Calculated properties

- C on Si's site near the interface of nitrided SiO2 on the polar faces of 4H-SiC, 0.7 Å into the 4H-SiC from interface 1, the Si face, (0001), of 4H-SiC against nitrided SiO2, at a site bonded to 3 C + 1 N: HSE06 (remark: one site in one model; a metastable level; this method missed its lab check) fixed-geometry -2 → -1 level above the valence-band edge of 4H-SiC 2.25 eV, relaxation energy after the vertical transition from charge -2 to -1 0.86 eV, mass-weighted structural difference between the equilibrium geometries in charge states -1 and -2 1.3 amu^½ Å